Calculated properties

r2SCAN+rVV10 run on cubic sodium bromide (100)/orthorhombic Na3AgO2 (110) junction finished: work of separation = 0.455 J m-2, shortest distance across the interface = 2.21 Å, interface dipole Δ = 0.950 eV
r2SCAN+rVV10 with HSE06 band edges run on Fm-3m Li2S(110) on I-42d ZnSiAs2(101), fit 2 finished: valence band lineup (film measured from the substrate) = -1.70 eV, conduction band lineup (film measured from the substrate) = 0.928 eV
DFT-r2SCAN run on Rb2CaHf3O8 in R-3m finished: calculated band gap E_g = 4.8 eV
r2SCAN+rVV10 run on Pm-3m KMgF3(100) on P42/nmc ZrO2(001) finished: work of separation = 0.845 J m-2, shortest distance across the interface = 1.98 Å, interface dipole Δ = -1.60 eV
r2SCAN+rVV10 with HSE06 band edges run on cubic barium fluoride (111)/cubic potassium hexachloropalladate(IV) (111) finished: valence band lineup (film measured from the substrate) = -1.36 eV, conduction band lineup (film measured from the substrate) = 5.34 eV
r2SCAN+rVV10 with HSE06 band edges run on orthorhombic scandium(III) telluride (001)/tetragonal AlInAs2 (100) [zincblende (110)] finished: valence band lineup (film measured from the substrate) = 0.435 eV, conduction band lineup (film measured from the substrate) = -0.634 eV
r2SCAN+rVV10 run on ZrNbAl6 in Cmmm finished: r2SCAN+rVV10 work of adhesion W_ad with Al(001) = 3.76 J m-2
r2SCAN+rVV10 with HSE06 band edges run on I41/a SrWO4(101) on I4/mmm Bi2O2Se(112) finished: valence band lineup (film measured from the substrate) = -2.45 eV, conduction band lineup (film measured from the substrate) = 2.55 eV